{"formula": "ordered GeSe0.75S0.25", "sg": "P-1, no. 2", "case": "substitutional W impurity at the Ge site, ordered alloy, Wyckoff 2i, site coordination 1 S + 2 Se, d_avg = 2.53 Å", "xc": "r2SCAN+rVV10 with HSE06 band edges", "upper limit of the stable charge-state range [e]": 1, "lowest value of q among the stable charge states [e]": -2}
{"formula": "substitutional C on the Si site near the SiO2/4H-SiC(11-20) interface", "case": "4H-SiC region, 6.8 Å from interface no. 1, 4 C in the site's first coordination shell", "xc": "HISS", "remark": "one site in one model; shallow levels aren't counted", "charge state stable throughout the bandgap of 4H-SiC [e]": 0.00}
{"formula": "CO adsorbed on the bare (10-10) facet of Ru", "case": "coverage 1.09 × 10¹⁴ cm⁻², molecular state", "xc": "r2SCAN+rVV10", "deformation energy of the surface [eV]": 0.07, "adsorbate contribution to the deformation energy [eV]": 0.04, "E_int between the deformed adsorbate and surface [eV]": -2.45, "nonlocal dispersion component of E_ads [eV]": -0.14, "ΔZPE_ads [eV]": 0.07, "largest harmonic wavenumber of the adsorbed species [cm⁻¹]": 1991}
{"formula": "the reaction Co(acac)2* → Co(acac)* + acac* on Si-terminated CoSi2(111) precovered with 2.7 acac per nm²", "case": "1.49 nm² cell, acac: acetylacetonate", "xc": "harmonic transition-state theory on RPBE//rev-vdW-DF2", "remark": "the barrier may be far too high, as the path may not begin at the reactant's lowest pose; the layer rearranges into a higher form than its reference, and a lower one may exist; the search may have missed a lower arrangement of the layer; may be too fast, as any rise to the separated fragments isn't counted", "log10 of the unblocked reaction probability per gas-surface encounter at 300 °C (no blocking by the layer)": -45.8}
{"formula": "YF2(H2O)-OY(OH)2(H2O) (solvent: water)", "case": "pre-attack state, target bond denoted by the dash", "xc": "B3LYP-D4/C-PCM", "length of the Y–O bond to the leaving group [Å]": 2.232}
{"formula": "hexagonal gallium nitride", "case": "P–Ga defect pair (P_N–Ga_i), charge +1, C1 symmetry, local vibrational mode: the 4th highest of 4 found about its light atoms, mostly of atoms other than the defect's P, in a phonon gap", "xc": "r²SCAN", "remark": "its lab check passed, but had no case like this", "ω_harm [cm⁻¹]": 362}
{"formula": "hydrogen-doped cubic SrTiO3 (space group Pm-3m), 2.08% O-site substitution, 1.0×10²¹ cm⁻³", "case": "periodic dopants in charge state q = 0, undoped lattice parameters from r2SCAN, w/o SOC", "xc": "LAK on r2SCAN geometries", "remark": "the same calculation in HSE06 missed its lab check", "calculated band gap change of the undoped host at the same electron concentration in a jellium background [eV]": 0.090, "m*e,opt of the undoped host at matched carrier density with jellium compensation [m0]": 0.772, "bare plasma energy of the jellium-doped host at the same electron density [eV]": 1.37}
{"formula": "β-Ga2O3", "sg": "C2/m", "case": "Ti on Ga's site next to Zn on Ga's site, charge +1, spin 1/2, on the Ga site with 4 O at a mean 1.84 Å and the Ga site with 6 O at a mean 2.00 Å, about C1 symmetry, nucleus: Ga with 6 O at 1.93 to 2.07 Å, 2.04 Å from the atom with the most spin", "xc": "HSE06", "remark": "the sign means little, as η is near 1", "⁶⁹Ga nuclear quadrupole coupling eQV_zz/h [MHz]": 11.1, "EFG asymmetry parameter η": 0.93}
{"formula": "4H-silicon carbide", "sg": "P63mc, no. 186", "case": "substitutional Ba impurity at the C site, 4H structure, defect on C_h with net charge +2 and 2 unpaired electrons, carrier scattering not included, mean over crystal directions", "xc": "PBEsol (partly with r2SCAN force constants) + T-matrix and Boltzmann transport", "remark": "the same calculation in r2SCAN missed its lab check on dopants that give free carriers; the defect's scattering is probably a little low; leaves out scattering by the defect's spin or reorientation; rough, as it's largely extrapolated to long waves; from a small supercell, whose images affect the defect strongly; sensitive to a small gap between the defect's levels", "κ_lat(300 K) at a defect concentration of 1×10²¹ cm⁻³ [W m-1 K-1]": 28.5}
{"formula": "BiSbTe3", "sg": "P2/m, no. 10", "case": "substitutional Sn impurity at the Bi site, ordered compound, μi set to the pure elements", "xc": "r2SCAN+rVV10 with HSE06 band edges", "remark": "an unsure finite-size correction; not checked against measurements", "defect formation energy E^f for a mid-gap Fermi level [eV]": 0.01, "most stable charge state with the Fermi level at midgap [e]": -1}
{"formula": "clean Si(001)-2×1", "case": "reaction B(CH3)3(g) → B(CH3)2* + CH3* (dissociative adsorption; the two halves go to the two atoms of one dimer) at whichever two nearby dimer atoms give the lowest path (bare Si and bare Si), 2.36 nm² cell", "xc": "r2SCAN+rVV10", "remark": "this method missed its lab check on barriers", "barrier height ΔE‡ referenced to the adsorbed reactant state [eV]": 0.19, "ΔETS (vs. separated reactants) [eV]": -0.42, "reverse barrier height [eV]": 1.75, "overall barrier height, max(Ej − Ei) over all states i and later states j [eV]": 0.19}
{"formula": "bare hexagonal La2O3(0001)", "case": "ordered monolayer of the thiol C8H18S (R-SH → RS* + H*, R = octyl, H* on a surface anion), coverage 2.99 molecules nm⁻², 2 per surface cell", "xc": "rev-vdW-DF2", "remark": "includes a rearrangement of the surface", "N_gauche in the tails [per cell]": 0, "number of adsorbate–surface bonds averaged over the molecules [per molecule]": 3, "average length of the bonds between the molecule's sulfur and surface lanthanum [Å]": 3.10}